DFT results

r2SCAN meta-GGA gives ScMnPt$_{2}$ in No. 123 a lattice parameter along the a axis of 4.118 Å and a c of 3.743 Å.
r2SCAN meta-GGA gives N incorporated on the P sublattice in a sheet of P$_{2}$WO$_{8}$ (1 in 6) (remark: doubtful) a conduction band minimum below the vacuum level of 8.13 eV.
DFT (PBEsol) predicts that CaIn$_{2}$Ge$_{2}$ in No. 164 has a bulk modulus B$_{0}$ of 50 GPa.
r²SCAN+rVV10 predicts that Al incorporated on the Ge sublattice (site 5 of 7) in Ge$_{7}$C$_{5}$ in No. 8 (1 in 21) has a N(E) within ~0.4 eV of E$_{F}$ of 0.100 states/eV per atom.
r2SCAN meta-GGA gives Ta substituting for Nb in a sheet of HfNb2Se6 (1 in 6) (remark: doubtful: the cells may differ in a second way, such as a distortion that only some of them made, so their differences needn't come from the stated change) an energy of substitution of -0.34 eV.
DFT-LDA predicts that ordered GaP$_{0.75}$Sb$_{0.25}$ in No. 121 (remark: doubtful: it includes the strain energy of another functional's geometry) has a ΔE$_{f}$ of -0.29 eV atom⁻¹.
r2SCAN meta-GGA predicts that a MgIrGe(10$\bar{1}$0) slab in No. 189 (17.1 Å film) has an E$_{vac}$ − E$_{F}$ of 4.17 eV.
r2SCAN meta-GGA predicts that Hf substituting for Ta (site 3 of 4) in Ta4NbN5 in Cm (1 in 12) has a N(E) within ~0.4 eV of E$_{F}$ of 0.223 states/eV per atom.
mBEEF predicts that the (010) surface of IrIn2BiO8 in Cmmm (10.4 Å film) (remark: not the ground state) has an E$_{vac}$ − E$_{F}$ of 6.62 eV.
r²SCAN+D3(BJ) predicts that a neutral Se vacancy (site 2 of 7) in HfZr4Se7Te3 in P3m1 (45-atom cell) has a N(E) within ~0.4 eV of E$_{F}$ of 0.314 states/eV per atom.
HSE06 hybrid DFT gives a Rb$_{2}$Ni$_{3}$S$_{4}$(110) slab in No. 69 (5.0 Å film) a calculated E$_{g}$^dir of 0.867 eV.
rev-vdW-DF2 predicts that a neutral Ag-on-Cu antisite in Ag4Cu in I4/mmm (25-atom cell) has a N(E) within ~0.4 eV of E$_{F}$ of 0.259 states/eV per atom.
SevenNet-l3i5 (machine-learned potential) predicts that the (11-20) surface of CsRbLa2O4 in P-6m2 (7.4 Å film) has a surface energy of 0.45 J m⁻².
optB88-vdW gives the (100) surface of Pb3Sn2SSe4 in I4/mmm (4.2 Å film) a conduction band minimum below the vacuum level of 3.54 eV.
HSE06 hybrid DFT predicts that ordered Cu$_{2}$ZnSnSe$_{0.25}$S$_{3.75}$ in No. 8 has a calculated largest eigenvalue gap in the neighborhood of the Fermi level of 1.283 eV and a calculated highest occupied to lowest unoccupied eigenvalue gap of 1.283 eV.
AM05 gives Ir incorporated on the Co sublattice in Ta$_{2}$Co in No. 140 (1 in 8) a N(E) within ~0.4 eV of E$_{F}$ of 0.922 states/eV per atom.